Simulation summary

formula  space group  case  functional  remark  result
additional N atom in a-Ta<sub>4</sub>N  -  one simulation cell, preferred (lowest-energy) site, with Ta at 2.08, 2.09, 2.11, 2.14, 2.15 Å, ZPE neglected  PBEsol on rescaled r2SCAN geometries  not checked against measurements; a learned potential made the glass  solution energy per atom at the energetically most favourable site, relative to N<sub>2</sub>(g) -3.01 eV
bare (010) surface of NiSi (space group Pnma, b < a and b < c)  -  N atom (bonded to 2 C and Zr, and to Si of the surface; one of 2 alike) of intact adsorbed Zr(NEtMe)4, 0.44 nm⁻² coverage  r2SCAN+rVV10  the thin slab distorts; the surface is metastable, as it has a lower form; partly dissociated, with a bond stretched by over 18%  smallest bond length d(N–C) 1.47 Å; maximum bond distance r<sub>max</sub>(N–C) 1.49 Å; bond distance R(N–Zr) 2.45 Å; N–Si(surf) bond length 1.84 Å; height above the topmost non-hydrogen atom of the adsorbate-free surface 2.0 Å
gas-phase abstraction ScCp2Cl + SiH3 → ScCp2 + SiH3Cl  -  -  r2SCAN-D4//ωB97X-D3(BJ)  the same calculation in ωB97M-V missed its lab check on transition metals' reaction enthalpies  enthalpy of reaction at 298 K 44.7 kJ mol⁻¹
MoF<sub>6</sub> on hydroxylated wz-ZnO(0001) with 5.6 nm⁻² bridging OH  -  molecular adsorption, coverage 0.92 nm⁻²  r2SCAN+rVV10  not checked against measurements; partly dissociated, with a bond stretched by over 18%; the slab has an unscreened polarization field; a bond of the surface opens  adsorption energy (negative if bound) -3.20 eV
reaction Ru(dmpd)2* → Ru(CH3C(CH)CHC(CH2)CH3)(dmpd)* + H* on Ru(10-15) precovered with 5.9 O per nm²  -  1.69 nm² cell, dmpd: 2,4-dimethylpentadienyl  RPBE//rev-vdW-DF2  the layer rearranges into a higher form than its reference, and a lower one may exist; the search may have missed a lower arrangement of the layer; it binds differently on the clean surface  coverage-induced shift of the transition-state energy from its clean-surface value, both relative to the gas phase 2.96 eV
cubic yttria  -  germanium-zirconium pair (Ge<sub>Y</sub>–Zr<sub>Y</sub>), charge 0, on the Y site with 6 O at 2.28 Å and the Y site with 6 O at 2.25 to 2.33 Å, atom: Zr with 6 O at 2.00 to 2.30 Å, part of the defect  r2SCAN ΔSCF  such values missed their lab check, which had only other elements  Zr 3d XPS chemical shift vs. Zr on the Y site (q = +1) -0.71 eV; initial-state term of ΔE<sub>B</sub>(Zr 3d) (reference: Zr on the Y site, defect charge +1) -0.66 eV; Zr 3d XPS shift due to final-state effects (referenced to zirconium substituting for yttrium in the +1 charge state) -0.05 eV
bixbyite In2O3  Ia-3  interstitial N, charge +2, spin 1/2, about C1 symmetry, nucleus: In with 5 O at 2.11 to 2.16 Å, 3.28 Å from the atom with the most spin  HSE06  the isotropic part lacks core polarization  isotropic hyperfine coupling constant a<sub>iso</sub> for ¹¹⁵In 39.9 MHz; ¹¹⁵In dipolar hyperfine coupling T (A∥ = A<sub>iso</sub> + 2T) 2.57 MHz
HfOF<sub>2</sub> in the amorphous phase  -  reaction Hf(NMe2)2* + F* + Ga(NMe2)3(g) → Hf(NMe2)3* + GaF(NMe2)2(g) at a top Hf atom (originally bonded to 6 F), 1.39 nm² supercell  r2SCAN+rVV10  not checked against measurements; one site of one small amorphous model  reaction energy of ligand uptake 0.46 eV
amorphous In-Ga-Zn oxide (In:Ga:Zn = 2:1:3)  -  In atom (bonded to 5 O; to 6 O without the defect; 2.59 Å from the defect) at an O vacancy holding one H (charge +1; as H on metal; the missing O was bonded to 3 In and 1 Zn; nearest metals In at 2.0 Å, In at 2.1 Å, Zn at 2.5 Å, In at 2.6 Å and Zn at 3.2 Å)  LAK on r2SCAN geometries  such values missed their lab check, which had only other elements; a learned potential made the glass  quadrupole coupling constant C_Q of ¹¹⁵In -264 MHz
gas-phase abstraction from the antimony complex Sb(N(CH<sub>3</sub>)<sub>2</sub>)3 by NH<sub>2</sub>, yielding Sb(CH<sub>3</sub>NCH<sub>2</sub>)(N(CH<sub>3</sub>)<sub>2</sub>)2 and NH<sub>3</sub>  -  -  transition-state theory with Eckart tunneling on PW6B95-D3(BJ)//ωB97X-D3(BJ)  -  log10 of the high-pressure-limit rate constant (cm³ molecule⁻¹ s⁻¹) at 100 °C -13.2; log10 of the high-pressure-limit rate constant (cm³ molecule⁻¹ s⁻¹) at 200 °C -13.2; log10 of the high-pressure-limit rate constant (cm³ molecule⁻¹ s⁻¹) at 300 °C -13.1; log10 of the high-pressure-limit rate constant (cm³ molecule⁻¹ s⁻¹) at 400 °C -13.1
amorphous Ga-Zn oxide (Ga:Zn = 5:1)  -  hydroxyl's O at an O vacancy holding two H (charge +2)  LAK on r2SCAN geometries  such values missed their lab check; a learned potential made the glass  ¹⁷O C_Q magnitude (mean of 8 sites) 6.09 MHz; lowest absolute value of C_Q(¹⁷O) across 8 sites 3.67 MHz; 8-site maximum of the magnitude of C_Q = eQV_zz/h for O-17 7.86 MHz; 1σ scatter of absolute ¹⁷O C_Q values over 8 sites 1.27 MHz
(Ca, O)-codoped Al<sub>0.75</sub>Sc<sub>0.25</sub>N in the layered hexagonal structure (buckling fixed at zero, 4.17% cation and 4.17% anion substitution, respectively)  -  0 GPa, Al<sub>34</sub>Sc<sub>12</sub>Ca<sub>2</sub>N<sub>46</sub>O<sub>2</sub> quasirandom supercell, single configuration  r2SCAN+rVV10  -  unit-cell volume per cation site 21.73 Å³; axial ratio 1.266
the aqueous oxidation of the Ge-Si bond of Ge(SiH3)(OH)2-SiH3 (a cluster model of SiGe) by HO2⁻  -  2 further explicit waters, etchant at 1 mol/L, multistep oxidation  ωB97M-V/C-PCM//B3LYP-D4  this method missed its lab check; ωB97M-V's barriers for Ge and SiGe are far above those from measured etch rates  largest free energy barrier at 25 °C measured from the reactants or any preceding on- or off-pathway minimum 60.5 kJ mol⁻¹; lg(k/s⁻¹) per bond from Eyring theory at 25 °C and c(etchant) = 1 mol/L 2.2
polar orthorhombic (Pca21) HfO<sub>2</sub> with Li on 6.25% of the cation sites and compensating vacancies on 4.69% of the O sites  -  0 GPa, Hf<sub>30</sub>Li<sub>2</sub>O<sub>61</sub> quasirandom supercell, single configuration  HSE06  -  one third of the trace of the static dielectric tensor at fixed strain 22.9; static dielectric constant along the long a axis at fixed strain 19.0; κ along b (static, fixed strain) 22.7; static dielectric tensor component ε<sub>33</sub> at fixed strain, with 3 along the polar axis c 27.1
clean Cu(100)  -  Cl atom (bonded to 4 Cu of the surface) of reacted SiCl4 (split into Cl3Si (on Cu) and Cl (on Cu)), 0.99 nm⁻² coverage  PBEsol ΔSCF on r2SCAN+rVV10 geometries  its lab check passed, but had no case like this; other products may be lower  E<sub>B</sub>(Cl 2p3/2) (E<sub>F</sub> = 0, calibrated to one experimental line) 198.74 eV
amorphous InGaO_x (In/Ga = 3/1)  -  O atom (bonded to 2 In and 1 Ga at 1.87 to 2.33 Å), defect-free, melt-quenched sample 7  r2SCAN with semicore states  such values missed their lab check; a learned potential made the glass  nuclear quadrupole coupling constant C_Q of ¹⁷O -3.48 MHz
aminated monoclinic HfO<sub>2</sub>(001) with 3.8 bridging NH<sub>2</sub> and 3.8 bridging OH per square nanometre  -  band of the rock of CH3 bonded to Si (mixed with the antisymmetric Si-C stretch of CH3 bonded to Si; the 2nd highest in wavenumber of 3 such; 2 modes per cell) at the reacting site after the step N-H* + SiMe3(NMe2) → N-SiMe3* + HNMe2, 1.1 nm² surface cell  rev-vdW-DF2  such values missed their lab check in r2SCAN+rVV10; the product may have lower forms  harmonic vibrational frequency (intensity-weighted average) 736 cm-1
oxidation of the Ge-Ge bond of cluster-model germanium, GeH<sub>2</sub>(OH)-GeH<sub>3</sub>, by peracetic acid (PAA) with added HF in water  -  3 more explicit waters, c(etchant) = 1 mol/L, etchant preassembled, oxidation in multiple steps  ωB97M-V/SMD//B3LYP-D4  this method missed its lab check; probably too high, as this functional overestimates saddles with a long O-O bond; ωB97M-V's barriers for Ge and SiGe are far above those from measured etch rates  gas-phase electronic component of the free-energy barrier at 25 °C 43.7 kJ mol⁻¹; continuum solvation component of the Gibbs free energy barrier at 25 °C 13.2 kJ mol⁻¹; contribution of the zero-point energy change to the free energy of activation at 25 °C 3.0 kJ mol⁻¹; thermal enthalpy term ΔH‡_therm of the Gibbs energy of activation at 25 °C 2.6 kJ mol⁻¹; activation entropy term −TΔS‡ at 25 °C 47.6 kJ mol⁻¹
sinoite (disilicon dinitride oxide)  -  boron-nitrogen pair (B<sub>Si</sub>–N<sub>O</sub>), charge 0, spin 1, about C1 symmetry, nucleus: N with 3 Si at 1.71 to 1.73 Å, 2.79 Å from the atom with the most spin  DD-PBE0 on HSE06 geometries  -  isotropic part of the nitrogen-14 hyperfine tensor 2.67 MHz; axial part b of the ¹⁴N hyperfine interaction (A∥ = a<sub>iso</sub> + 2b) 1.11 MHz; ¹⁴N nuclear quadrupole coupling constant -2.22 MHz; site spin magnetisation (Voronoi-cell integration) 0.036 electrons
alpha-quartz SiO<sub>2</sub>(0001) bearing 9.7 geminal silanol groups per square nanometer  -  C atom (in C12H33HfN4; bonded to 2 H, N and C; C-N 1.45 Å, C-C 1.53 Å; one of 3 alike) of reacted Hf(NEtMe)4 (turned into C12H33HfN4 (with H from the slab, on O)), 0.70 nm⁻² coverage  r2SCAN ΔSCF on r2SCAN+rVV10 geometries  not checked against measurements; other products may be lower  C 1s XPS peak shift in binding energy, referenced to C with bonds to 2 H, N and C in Hf(NEtMe)4 vapour -0.17 eV
beta-gallium(III) oxide  -  niobium-on-gallium substitution (Nb<sub>Ga</sub>), charge +1, spin 1/2, on the Ga site with 6 O at a mean 2.00 Å, about Cs symmetry, nucleus: Nb with 6 O at 1.97 to 2.14 Å, part of the defect and with the most spin  HSE06  -  site spin magnetisation (Voronoi-cell integration) 0.788 electrons; local s-channel spin population (PAW-sphere projection) 0.009 electrons; p-projected spin magnetization within the atom's PAW sphere 0.006 electrons; d-projected spin magnetization within the atom's PAW sphere 0.774 electrons
BN  F-43m  Si on B's site next to a vacancy of N, charge -1, spin 1/2, about C1 symmetry, nucleus: B with 4 N at 1.54 to 1.57 Å, 2.48 Å from the atom with the most spin  DD-PBE0 on HSE06 geometries  -  isotropic hyperfine parameter a for ¹¹B 12.3 MHz; dipolar hyperfine coupling T of ¹¹B (A∥ = a<sub>iso</sub> + 2T) 1.79 MHz; ¹¹B quadrupolar coupling constant C<sub>Q</sub> -0.14 MHz; site spin magnetisation (Voronoi-cell integration) 0.014 electrons
amorphous In-Zn oxide (In:Zn = 1:3)  -  O atom (of a hydroxyl; neighbours Zn at 2.04 Å (which has 4 O), Zn at 2.07 Å (4 O), In at 2.31 Å (6 O); H at 1.005 Å; 1.01 Å from the defect) at interstitial H (charge +1; as a hydroxyl; nearest metals Zn at 2.2 Å, Zn at 2.5 Å, In at 2.7 Å, In at 2.8 Å and Zn at 2.8 Å)  HSE06 on r2SCAN geometries  such values missed their lab check; a learned potential made the glass; the sign means little, as η is near 1  nuclear quadrupole coupling constant C_Q of ¹⁷O -3.44 MHz; asymmetry parameter of the nuclear quadrupole interaction 0.95
Si(111):H (1 H per top Si)  -  etch step (*Si)GeCl3 + HF(g) + H2O(g) → *SiH + GeCl3F(g) + H2O(g) (HF breaking the last Ge-Si back bond, with H2O as the proton's relay), cell area 1.15 nm²  transition-state theory on RPBE//r2SCAN+rVV10  r2SCAN+rVV10 missed its lab check on barriers  decadic logarithm of the barrier-crossing rate constant in s⁻¹ from the adsorbed state at 25 °C -36.6; decadic logarithm of the barrier-crossing rate constant in s⁻¹ from the adsorbed state at 250 °C -16.4